DFT results

The reaction Hf(NMe2)4 → HfC8H24N4(H)* (in which the surface's O-H bond parts, with what it took from the surface in brackets; Hf(NMe2)4 = tetrakis(dimethylamido)hafnium) at a full inhibitor layer of butanoic acid (bound by nPrCOOH + OH* → C4H7O2* + H2O; 5.0 per nm²), less one molecule per cell, on a-HfO2 with an OH site density of 6.7 sites/nm² (1.19 nm² cell) was studied in HSE06-D3(BJ)//r2SCAN+rVV10 (remark: not checked against measurements; a product has no bond to the surface, and might desorb; one patch of a glass that a learned potential made), where its reaction energy (from the separated reactants to the adsorbed products) equals 0.06 eV.